Crystal; Symmetry; Case; Functional; Result
rhombohedral Mg₂SrSb₂O₈; R3̄, #148; fixed SrMg₂P₂O₈ cell; r2SCAN; "lowest optical-branch frequency at the BZ center (negative for an imaginary mode) 107.7 cm⁻¹; mean electronic dielectric constant ε_∞ 3.620; zero-frequency electronic refractive index (directional average) 1.903; birefringence (n_e − n_o) -0.015"
orthorhombic Cu₂SiSe₃; Cmc2₁, #36; -; PBEsol; lowest optical-branch frequency at the BZ center (negative for an imaginary mode) 47.57 cm⁻¹
tetragonal Sr₅OSe₄; I4/mmm, #139; 1 GPa; HSE06; lowest optical-branch frequency at the BZ center (negative for an imaginary mode) -136.3 cm⁻¹
Al7As2Sb5; R3m; -; HSE06; lowest optical-branch frequency at the BZ center (negative for an imaginary mode) 33.60 cm⁻¹
trigonal Al₂GaP₂As; P3m1, #156; -; r2SCAN; "lowest optical-branch frequency at the BZ center (negative for an imaginary mode) 72.06 cm⁻¹; average lattice thermal conductivity at 300 K 46.33 W/(m·K); phonon thermal conductivity perpendicular to the c-axis at 300 K 51.67 W/(m·K); κ_L,c(300 K) 35.64 W/(m·K); orientation-averaged phonon thermal conductivity at 300 K for isotopically pure material 47.08 W/(m·K)"
orthorhombic In₃P₂As; Imm2, #44; -; PBEsol; lowest optical-branch frequency at the BZ center (negative for an imaginary mode) 55.59 cm⁻¹
tetragonal ZrLiRb₂OF₅; I4mm, #107; -; PBEsol; "lowest optical-branch frequency at the BZ center (negative for an imaginary mode) 64.76 cm⁻¹; mean electronic dielectric constant ε_∞ 2.463; zero-frequency electronic refractive index (directional average) 1.569; birefringence (n_e − n_o) 0.051"
S; Cmme; at 8 GPa; rev-vdW-DF2; lowest optical-branch frequency at the BZ center (negative for an imaginary mode) 129.3 cm⁻¹
GaSb-I; -; +3.6% shear, axes [001] and [110]; r2SCAN; lowest optical-branch frequency at the BZ center (negative for an imaginary mode) 218.3 cm⁻¹
orthorhombic Sc₃SbSe₂; Immm, #71; 0.5 GPa; PET-OMat-S (machine-learned potential); lowest optical-branch frequency at the BZ center (negative for an imaginary mode) 66.46 cm⁻¹
rhombohedral ZnLaPO; R3̄m, #166; uniaxial [112̄0] strain of -4.5%; r2SCAN; lowest optical-branch frequency at the BZ center (negative for an imaginary mode) 73.19 cm⁻¹
zeta′-SnAu₅; -; uniaxial [0001] strain of +1.5%; CHGNet 0.3.0 (machine-learned potential); lowest optical-branch frequency at the BZ center (negative for an imaginary mode) -38.01 cm⁻¹
YLu3Zr2P6; Amm2; +0.75% biaxial strain in the (010) plane; r2SCAN; lowest optical-branch frequency at the BZ center (negative for an imaginary mode) 81.47 cm⁻¹
tetragonal sodium gallium tin sulfide NaGaSnS₄; I4̄, #82; -; r2SCAN; "lowest optical-branch frequency at the BZ center (negative for an imaginary mode) 85.30 cm⁻¹; mean electronic dielectric constant ε_∞ 4.545; zero-frequency electronic refractive index (directional average) 2.132; birefringence (n_e − n_o) 0.005"
hexagonal cesium lutetium oxide CsLuO₂; P6₃/mmc, #194; -; PBEsol; "lowest optical-branch frequency at the BZ center (negative for an imaginary mode) 34.93 cm⁻¹; mean electronic dielectric constant ε_∞ 4.356; average lattice thermal conductivity at 300 K 7.301 W/(m·K); phonon thermal conductivity perpendicular to the c-axis at 300 K 8.541 W/(m·K); κ_L,c(300 K) 4.820 W/(m·K); orientation-averaged phonon thermal conductivity at 300 K for isotopically pure material 7.302 W/(m·K)"
In5GaAs3PSb2; P1; +2.4% biaxial strain in the (010) plane, other dimensions held; r2SCAN; lowest optical-branch frequency at the BZ center (negative for an imaginary mode) 46.55 cm⁻¹
hexagonal Y-Li-Ga compound YLiGa; P6₃/mmc, #194; 4 GPa; PBEsol; lowest optical-branch frequency at the BZ center (negative for an imaginary mode) 96.52 cm⁻¹
tetragonal Mg-Sc-Pb compound Mg₂ScPb; P4/mmm, #123; -; PET-OMAD-S (machine-learned potential); lowest optical-branch frequency at the BZ center (negative for an imaginary mode) 118.9 cm⁻¹
rhombohedral La₂AsTe; R3̄m, #166; -; r2SCAN; lowest optical-branch frequency at the BZ center (negative for an imaginary mode) 97.48 cm⁻¹
MoPt4; I4/m; -; HSE06; lowest optical-branch frequency at the BZ center (negative for an imaginary mode) 114.6 cm⁻¹
tetragonal La-Ru-Zn compound La₃RuZn₂; P4/mmm, #123; -; HSE06; lowest optical-branch frequency at the BZ center (negative for an imaginary mode) 49.00 cm⁻¹
tetragonal barium silver silicide BaAgSi₆; P4/mmm, #123; -; PET-OMat-S (machine-learned potential); lowest optical-branch frequency at the BZ center (negative for an imaginary mode) 67.04 cm⁻¹
trigonal Hf₃S₂Se₂Te₂; P3m1, #156; -2.25% (0001) biaxial strain; rVV10; lowest optical-branch frequency at the BZ center (negative for an imaginary mode) 16.82 cm⁻¹
tetragonal strontium gallium sulfide Sr₃Ga₂S₆; I4/mmm, #139; -; HSE06; lowest optical-branch frequency at the BZ center (negative for an imaginary mode) 35.56 cm⁻¹
trigonal rubidium sodium platinum fluoride RbNaPtF₆; P312, #149; -; SOGGA; lowest optical-branch frequency at the BZ center (negative for an imaginary mode) 44.79 cm⁻¹
V2AlC MAX phase; P63/mmc; -1.5% biaxial strain in the (11-20) plane; MACE-MPA-0 (machine-learned potential); lowest optical-branch frequency at the BZ center (negative for an imaginary mode) 109.2 cm⁻¹
orthorhombic Mo-Co-Rh-In compound MoCoRh₅In; Pmmm, #47; -; PET-OMat-S (machine-learned potential); lowest optical-branch frequency at the BZ center (negative for an imaginary mode) 111.5 cm⁻¹
orthorhombic cesium cadmium sulfide Cs₂CdS₂; Ibam, #72; +0.8% (010) biaxial strain; r2SCAN; "lowest optical-branch frequency at the BZ center (negative for an imaginary mode) 39.74 cm⁻¹; mean electronic dielectric constant ε_∞ 3.747; zero-frequency electronic refractive index (directional average) 1.936"
trigonal Sn₂As₂Te₅; P3̄m1, #164; +2% (0001) biaxial strain; rVV10; lowest optical-branch frequency at the BZ center (negative for an imaginary mode) -56.39 cm⁻¹
monoclinic Cs₂HOCl; P2₁/m, #11; -; PBEsol; "lowest optical-branch frequency at the BZ center (negative for an imaginary mode) 26.02 cm⁻¹; mean electronic dielectric constant ε_∞ 2.692; zero-frequency electronic refractive index (directional average) 1.641"
TiSi2-type TiGe₂; -; uniaxial [001] strain of -1%; LDA; lowest optical-branch frequency at the BZ center (negative for an imaginary mode) 91.74 cm⁻¹
cubic chromium silicide Cr₃Si; Pm3̄n, #223; -1.2% (001) biaxial strain; r2SCAN; lowest optical-branch frequency at the BZ center (negative for an imaginary mode) 224.9 cm⁻¹